Computed values

(111) face of bare copper, ordered monolayer of the alkyne C8H6 (R-C≡CH → RCC* + ½ H2, R = phenyl), packing density 5.21 molecules/nm², 2 per supercell | r2SCAN+rVV10 on rev-vdW-DF2 geometries (remark: this kind of calculation missed its lab check; such changes were mostly too negative) | change in work function on coating -1.92 eV
bare (0001)-oriented α-Al2O3 substrate, ordered monolayer of the phosphonic acid C8H19O3P (R-PO(OH)2 → RPO3H* + H*, R = octyl, H* on a surface anion), packing density 5.11 molecules/nm², 1 per supercell | BEEF-vdW on rev-vdW-DF2 geometries (remark: this kind of calculation missed its lab check; such changes were mostly too negative; protons moved, so the layer isn't quite the equation's product; includes a rearrangement of the surface) | change in work function on coating (the step in the vacuum level, with no band bending) -0.08 eV